First-principles data

When Pt_Ge at the 90° Shockley partial in cubic germanium in No. 227 (Burgers vector 1/6⟨112⟩, line along ⟨110⟩, glide plane (111), core structure: glide set, with the single-period reconstruction, one defect per 16.1 Å of line) is calculated with r²SCAN, the distance between Pt and its closest neighboring atom at the core, charge 0 is 2.39 Å, the Löwdin charge on Pt at the dislocation core in charge state 0 is 0.38 e, the distance of the lowest-energy site from the dislocation core centre, charge state 0 is 1.0 Å and the ΔV/V (Voronoi) of its most favorable site in the clean core (q = 0) is 0.8 %.